Simulation summary

When NbMoS4 (space group #160) (superlattice, 2/2 stacking) is calculated with HSE06+D3(BJ), the electronic DOS in a window of about ±0.4 eV centered on the Fermi energy is 0.300 states/eV per atom.